According to vdW-DF2, CeGa$_{2}$(11$\bar{2}$0) surface (space group P6/mmm) (4.2 Å thick layer) has a density of states within about 0.2 eV of the Fermi level of 2.809 states/eV per atom, a spin polarisation near the Fermi level of 62.90 % and a largest spin moment on one atom of 1.039 μB.
At the LDA level, AgCuTeO (space group P4/nmm) (remark: doubtful) shows a density of states within about 0.2 eV of the Fermi level of 0.627 states/eV per atom.
According to HISS, ScZr$_{2}$Zn$_{5}$(100) surface (space group I4/mmm) (8.9 Å thick layer) has a density of states within about 0.2 eV of the Fermi level of 0.539 states/eV per atom.
According to LDA, a (100) film of CaRuCuSi$_{2}$ (t ≈ 8 Å, outermost Ca atoms replaced with Mg) has a density of states within about 0.2 eV of the Fermi level of 0.638 states/eV per atom.
According to HSE, Ti$_{4}$C(10$\bar{1}$1) surface (space group R$\bar{3}$m) (10.3 Å thick layer) has a density of states within about 0.2 eV of the Fermi level of 0.612 states/eV per atom.
At the rev-vdW-DF2 level, hexagonal close-packed aluminium(10$\bar{1}$1) surface (19.6 Å thick layer) shows a density of states within about 0.2 eV of the Fermi level of 0.404 states/eV per atom.
According to HSE, a (110) film of MgSc$_{3}$In$_{2}$ (t ≈ 8 Å, outermost In atoms replaced with Al) has a density of states within about 0.2 eV of the Fermi level of 0.790 states/eV per atom.
At the r²SCAN level, BaAg$_{4}$Zn$_{4}$(101) surface (space group I4/m) (8.1 Å thick layer) shows a density of states within about 0.2 eV of the Fermi level of 0.385 states/eV per atom.
According to r²SCAN, Ti$_{3}$B$_{3}$N(001) surface (space group Cmcm) (6.0 Å thick layer) has a density of states within about 0.2 eV of the Fermi level of 0.437 states/eV per atom.
At the GGA-PBEsol level, Ca$_{2}$Au$_{2}$Cu(100) surface (space group Immm) (4.2 Å thick layer) (remark: doubtful) shows a density of states within about 0.2 eV of the Fermi level of 0.437 states/eV per atom.
At the GGA-PBEsol level, NbPd$_{8}$ (space group I4/mmm) shows a density of states within about 0.2 eV of the Fermi level of 0.800 states/eV per atom, a shear modulus (Hill average) of 76.03 GPa, a Young's modulus (Hill average) of 203.8 GPa, an elastic constant C11 of 339.2 GPa, an elastic constant C12 of 118.0 GPa and an elastic constant C13 of 181.5 GPa.
At the LDA level, Ti$_{3}$B$_{4}$ (space group Immm) shows a density of states within about 0.2 eV of the Fermi level of 0.363 states/eV per atom.
At the r2SCAN+D3(BJ) level, Co2AsTe2 (space group P63/mmc) shows a density of states within about 0.2 eV of the Fermi level of 0.461 states/eV per atom.
According to rVV10, tin(IV) selenide (SnSe$_{2}$) (space group R$\bar{3}$m) has a density of states within about 0.2 eV of the Fermi level of 0.276 states/eV per atom and a mean Fermi velocity of 2.782 10⁵ m/s.
According to r2SCAN+SOC, Hf4InC2As (space group P-6m2) has a density of states within about 0.2 eV of the Fermi level of 0.367 states/eV per atom.
According to r²SCAN, Ti$_{2}$Cu$_{3}$Al (space group Cmmm) has a density of states within about 0.2 eV of the Fermi level of 0.540 states/eV per atom, a spin polarisation near the Fermi level of 13.36 % and a largest spin moment on one atom of 0.538 μB.
At the rVV10+SOC level, a sheet of plutonium(III) bromide (PuBr$_{3}$) (space group Cmcm) (1 ML) (remark: doubtful) shows a density of states within about 0.2 eV of the Fermi level of 1.534 states/eV per atom.
According to r²SCAN, K$_{2}$N$_{2}$F(010) surface (space group C2/m) (3.8 Å thick layer) has a density of states within about 0.2 eV of the Fermi level of 0.951 states/eV per atom.
According to r²SCAN, Sc$_{4}$Ni$_{2}$GaGe$_{4}$(110) surface (space group C2/m) (7.6 Å thick layer) has a density of states within about 0.2 eV of the Fermi level of 0.627 states/eV per atom.
According to GGA-PBEsol, H2V2O5 (space group C2/m) has a density of states within about 0.2 eV of the Fermi level of 0.290 states/eV per atom, a spin polarisation near the Fermi level of 92.12 % and a largest spin moment on one atom of 0.794 μB.
According to GGA-PBEsol, La$_{3}$Co$_{3}$Sb(0001) surface (space group P6$_{3}$/m) (4.2 Å thick layer) has a density of states within about 0.2 eV of the Fermi level of 0.511 states/eV per atom and a largest spin moment on one atom of 0.000 μB.
At the HSE level, Co5Cu (space group P-6m2) (remark: doubtful: the run may have ended in a false, metastable or unconverged electronic or spin state) shows a density of states within about 0.2 eV of the Fermi level of 0.276 states/eV per atom, a spin polarisation near the Fermi level of -18.71 % and a largest spin moment on one atom of 2.116 μB.
At the LDA level, MgLaPd$_{4}$In$_{2}$ (space group R$\bar{3}$m) shows a density of states within about 0.2 eV of the Fermi level of 0.477 states/eV per atom.
According to r²SCAN, Sc$_{5}$Co$_{4}$Ga (space group P4/mmm) has a density of states within about 0.2 eV of the Fermi level of 0.372 states/eV per atom, a spin polarisation near the Fermi level of 11.84 % and a largest spin moment on one atom of 1.256 μB.
According to HSE, Ir$_{2}$Pt(0001) surface (space group P$\bar{3}$m1) (20.0 Å thick layer) has a density of states within about 0.2 eV of the Fermi level of 0.948 states/eV per atom.
At the r²SCAN level, CaIrNiP$_{2}$ (space group I$\bar{4}$m2) shows a density of states within about 0.2 eV of the Fermi level of 0.589 states/eV per atom.
At the r²SCAN level, Au3Ag2CuIn2 (space group Cm) shows a density of states within about 0.2 eV of the Fermi level of 0.280 states/eV per atom.
According to GGA-PBEsol, RhZn(110) surface (space group Pm$\bar{3}$m) (18.9 Å thick layer) (remark: doubtful: the k-mesh, or the interpolation on it, may be too coarse) has a density of states within about 0.2 eV of the Fermi level of 0.843 states/eV per atom.
According to r²SCAN, Mg2Rh2Zn (space group P4/mbm) (remark: doubtful) has a density of states within about 0.2 eV of the Fermi level of 0.594 states/eV per atom.
At the r2SCAN+rVV10 level, NaBa$_{2}$RuO$_{6}$ (space group Fm$\bar{3}$m) shows a density of states within about 0.2 eV of the Fermi level of 0.455 states/eV per atom, a spin polarisation near the Fermi level of 94.00 % and a largest spin moment on one atom of 0.608 μB.
According to HSE, the (10-10) surface of Sc6RuGa2 (space group P-62m) (6.6 Å film) has a density of states within about 0.2 eV of the Fermi level of 0.834 states/eV per atom.
According to GGA-PBEsol, MgTi$_{4}$Rh$_{5}$(110) surface (space group P4/mmm) (6.6 Å thick layer) (remark: doubtful) has a density of states within about 0.2 eV of the Fermi level of 0.563 states/eV per atom.